{"compound": "HfW₃Mo₂N₆", "space_group": "P3̄m1", "system": "at a pressure of 16 GPa", "method": "r²SCAN", "DOS within ~0.4 eV of EF [states/eV per atom]": 0.356}
{"compound": "LaOF", "space_group": "F-43m", "method": "PBEsol", "lowest ω_opt(Γ) (< 0 if imaginary) [cm^-1]": 236.4, "one-third of the trace of the high-frequency dielectric tensor": 3.818, "orientationally averaged refractive index in the long-wavelength limit": 1.954, "linear birefringence (e-ray index minus o-ray index)": 0.000}
{"compound": "As₂Sb₂SeTe₅", "space_group": "Pm", "system": "+0.5% equibiaxial strain in (001)", "method": "PBE+D3(BJ)", "lattice parameter along the a axis [Å]": 7.158, "cell parameter along the b axis [Å]": 4.139, "unit cell dimension c [Å]": 9.912, "crystal density [g/cm^3]": 6.459, "average nearest-neighbour interatomic distance [Å]": 2.851, "shortest As nearest-neighbour distance [Å]": 2.579}
{"compound": "TaTiWMo", "space_group": "Pmmn", "system": "under uniaxial strain of +3% in the [100] direction, other dimensions fixed", "method": "PBEsol", "DOS within ~0.2 eV of EF [states/eV per atom]": 1.024, "strain energy per atom [meV per atom]": 13.70, "uniaxial stress (+ tensile, − compressive) [GPa]": 9.204}